Task: estimate the HISS result for O on C's site with added H near the interface of nitrided SiO2 on the polar faces of 4H-SiC (3.3 Å into the 4H-SiC from interface 1, the Si face, (0001), of 4H-SiC against nitrided SiO2) (remark: one site in one model; one charge is only metastable; the same calculation in HSE06 missed its lab check).
Answer: trap energy ET − EV for the +2/+1 transition, with EV of 4H-SiC -1.08 eV

Task: estimate the optB88-vdW//rev-vdW-DF2 result for the reaction IrCl3* → IrCl2* + Cl* on Ir(111) precovered with 4.8 C2H5 per nm² (1.03 nm² cell) (remark: the same calculation in rev-vdW-DF2 missed its lab check on clean surfaces' barriers; the layer rearranges into a higher form than its reference, and a lower one may exist).
Answer: transition-state energy relative to the adsorbed reactant 0.33 eV, transition-state energy relative to the gas-phase reactant -3.19 eV and ΔEa,app (covered − clean), with gas-phase reference states 1.02 eV

Q: What does DFT-r2SCAN give for a N_O-Ge_Y pair in cubic yttria (global-minimum configuration found for each charge state) (remark: not checked against measurements)?
A: The relaxation volume (charge state +1, electron reservoir at the VBM) is -8.4 Å3 and the charge-state +1 relaxation volume, Fermi level pinned to the conduction band edge is -4.0 Å3.

Q: What does B2GP-PLYP-D3(BJ)//ωB97X-D3(BJ) give for the gas-phase ion-pair formation e⁻ + MgCp2(NH3) → MgCp(NH3)⁺ + Cp⁻ + e⁻ (remark: not checked against measurements)?
A: The 0 K thermochemical limit for the reaction is 6.26 eV.

Task: estimate the PBEsol on HSE06 geometries result for Li on Ga's site next to Ti on Ga's site in β-Ga2O3 (space group C2/m) (charge +1, spin 1, on the Ga site with 4 O at a mean 1.84 Å and the Ga site with 6 O at a mean 2.00 Å, about C1 symmetry, nucleus: Ga with 4 O at 1.82 to 1.89 Å, 1.89 Å from the atom with the most spin) (remark: the sign means little, as η is near 1).
Answer: ⁶⁹Ga quadrupole coupling constant 18.2 MHz

Task: estimate the r²SCAN+rVV10 result for polar orthorhombic (Pca21) Hf0.25Zr0.75O2 with Sc on 12.5% of the cation sites and compensating vacancies on 3.12% of the O sites (stress-free, one quasi-random Zr21Hf7Sc4O62 cell, single domain, axis 1 the long one and 3 along the polarization as counted from fluorite) (remark: not checked against measurements; functionals disagree widely).
Answer: piezoelectric coefficient e33 -0.13 C/m²

Q: What does r²SCAN+rVV10 give for the reaction O-SiMe2Cl* + H2O → O-SiMe2(OH)* + HCl (co-reactant's ligand exchange; following O-H* + SiMe2Cl2 → O-SiMe2Cl* + HCl; the grafted Si is bonded to one O of the surface) on low-cristobalite SiO2(101) carrying 4.9 single (Q³) SiOH groups per 100 Å² (cell area 1.63 nm²)?
A: The calculated thin-slab band gap including surface states before the reaction is 6.53 eV, the calculated band gap Eg of the thin slab with surface states at the transition-state geometry is 5.32 eV and the calculated energy gap of the reacted thin slab including surface states once any gaseous product has left is 6.28 eV.

Task: estimate the DFT-PBEsol result for the Σ17 (410)[001] symmetric tilt grain boundary in fcc Cu (strained perpendicular to the boundary plane at 0 K, in-plane lattice constants frozen, 54-site cell, smallest lateral dimension 3.6 Å, interboundary distance 12 Å) (remark: not checked against measurements).
Answer: ITS change from bulk (same loading direction, primitive cell) -36.3 %

Q: What does r²SCAN-D4//ωB97X-D3(BJ) give for the gas-phase protolysis Hf(N(CH3)2)3Cp + CH3OH → Hf(N(CH3)2)3(CH3O) + CpH (remark: the same calculation in ωB97M-V missed its lab check on activation energies; part of the path wasn't followed, so the barrier may be higher)?
A: The ΔH‡ (298 K, singlet path, vs. separated reactants) is 29.7 kJ mol⁻¹.

Q: What does DFT-r2SCAN give for P_Cu at the Al-terminated θ-CuAl2(001)/Ta-terminated WC-type TaN(0001) coincidence interface (substituting on the most open Cu site, one solute atom per 1.08 nm², matched at 3:15 surface cells, rotated by 15°, TaN strained by 0.1% and -3.7%) (remark: not checked against measurements; an idealized interface, with no sites tried inside the TaN)?
A: The bulk-to-segregation-site energy difference for the solute, substitutional in bulk CuAl2 as reference (negative = exothermic segregation) is -0.90 eV.

Q: What does binary-encounter-Bethe (BEB) theory on Hartree-Fock orbitals with an ωB97M-V threshold give for gaseous BaF (name: barium monofluoride) (remark: this method missed its lab check; too low, as an outer core shell is left out)?
A: The maximum total electron-impact ionization cross section is 7.04 Å².

Task: estimate the DFT-HSE06 result for Zr on Hf's site next to Zr on Hf's site in monoclinic HfO2 (space group P21/c) (net spin 0 μB at charge 0 and 1 μB at charge -1).
Answer: mass-weighted atomic displacement between the relaxed 0 and -1 charge states 1.94 amu^½ Å and peak atomic displacement for the 0/-1 charge-state pair 0.17 angstrom